DFT results

Formula; Space group; Functional; Remark; Mixing energy relative to Ti6C3O2 and Ti6C3S2 in the C2/m structure [meV/atom]
Ti6C3SO; C2, #5; optB86b-vdW+U; doubtful: it includes the strain energy of another functional's geometry; 54.31